[r2SCAN meta-GGA] Σ5 (310)[001] symmetric tilt coincidence-site-lattice boundary in CsCl-type NiAl with Ag occupying the Ni site, Ni substitutional site, 1.2 Å off the boundary plane, 1 solute/0.78 nm² (remark: not checked against measurements): segregation energy from a substitutional site in bulk NiAl (negative if bound) = -0.76 eV
[RPBE] Al-site P at the commensurate NiAl(110)/TaN(0001) heterointerface, with TaN in the WC structure type and Ta-terminated, one solute per 1.51 nm² of interface, lattice-matched at 13:20 surface cells with a 16.1° twist, mismatch strain of 1.5% and -0.6% taken up by TaN (remark: not checked against measurements; an idealized interface, with no sites tried inside the TaN): segregation energy from a substitutional site in bulk NiAl (negative if bound) (most stable site) = -1.52 eV